At the SevenNet-0+D3(BJ) (machine-learned potential) level, anatase TiO2 (I41/amd) shows a formation energy of -3.10 eV atom⁻¹. Experiment gives TiO2 (I41/amd) a formation enthalpy of -939.7 kJ/mol, or -3.246 eV/atom (anatase, 298 K).
At the DFT-PBE level, VTaGe2 (R-3m) shows a formation energy of 0.10 eV atom⁻¹.
At the DFT-r2SCAN level, PbCaTi₂O₆ (#121) shows a formation energy of -3.00 eV atom⁻¹.
According to optB88-vdW, AuSb₃ (#123) (remark: doubtful: it includes the strain energy of another functional's geometry) has a formation energy of 0.10 eV atom⁻¹.